Computed values

With LDA, we obtain for tetragonal FeMn$_{3}$Al$_{4}$ in No. 123 (remark: doubtful: it includes the strain energy of another functional's geometry) a formation energy per atom of -0.18 eV per atom.
With HSE06, we obtain for tetragonal Cu$_{2}$CdSnTe$_{4}$ in No. 121 a formation energy per atom of -0.35 eV per atom.